Simulation summary

Pb2Cs2Br3Cl3 (Fmmm); PBE+D3(BJ); hole effective mass (harmonic mean over directions): 0.183 m_e; ω_max(Γ) of the simulation cell: 240.7 cm-1
alpha-GeSe (Pnma), 2D form, 3 layers; rev-vdW-DF2 (remark: doubtful); hole effective mass (harmonic mean over directions): 0.232 m_e
K2SiO3 (Cmcm); PBEsol (remark: doubtful); hole effective mass (harmonic mean over directions): 1.580 m_e
In2Al3As4Sb (Cm); PBE; hole effective mass (harmonic mean over directions): 0.105 m_e; Hill shear modulus: 31.59 GPa; VRH Young's modulus: 79.55 GPa; ω_max(Γ) of the simulation cell: 339.6 cm-1; isotropic Poisson ratio (VRH): 0.259; theoretical Vickers hardness (H_v, empirical model): 4.770 GPa
potassium tantalum bismuth oxide K2TaBiO6 (Fm-3m); PBE (remark: doubtful: the gap is so narrow that the bands may be inverted); hole effective mass (harmonic mean over directions): 1.472 m_e
hafnium zirconium oxide HfZr3O8 (I-42m); PBE (remark: doubtful); hole effective mass (harmonic mean over directions): 1.488 m_e
cadmium manganese chloride CdMnCl4 (P2/m); PBE+U (remark: doubtful); hole effective mass (harmonic mean over directions): 1.597 m_e
Ga4SbAs2P (P-42m); LAK; hole effective mass (harmonic mean over directions): 0.121 m_e; energy of mixing ΔE_mix (reference states: Ga4As3P and Ga4Sb3P, both in space group P-43m): 23.54 meV/atom
Mg4Zn2CdO7 (C2/m); PBE; hole effective mass (harmonic mean over directions): 1.276 m_e; energy of mixing ΔE_mix (reference states: Mg4Zn3O7 and Mg4Cd3O7, both in space group C2/m): 17.21 meV/atom
GeSeS (I212121); r2SCAN+D3(BJ) (remark: doubtful); hole effective mass (harmonic mean over directions): 0.525 m_e
Sn2SiGeO8 (Pm); r2SCAN; hole effective mass (harmonic mean over directions): 1.606 m_e
CsRbSBr3I3 (R3m); PBEsol; hole effective mass (harmonic mean over directions): 0.839 m_e; ω_max(Γ) of the simulation cell: 280.7 cm-1; energy of mixing ΔE_mix (reference states: Cs2SBr3I3 and Rb2SBr3I3, both in space group R3m): 0.338 meV/atom
TiZrHf2N4Br4 (Fmm2); LDA (remark: doubtful); hole effective mass (harmonic mean over directions): 0.506 m_e
LaSc2GaO6 (R3); PBEsol; hole effective mass (harmonic mean over directions): 1.758 m_e; Hill shear modulus: 70.14 GPa; VRH Young's modulus: 184.2 GPa; elastic constant C11: 294.5 GPa; elastic constant C12: 147.1 GPa; elastic constant C13: 99.46 GPa
GeHfSn4N8 (Pm); r2SCAN (remark: doubtful); hole effective mass (harmonic mean over directions): 1.712 m_e
Sn4S5Se3 (Pm); PBE+D3(BJ); hole effective mass (harmonic mean over directions): 0.799 m_e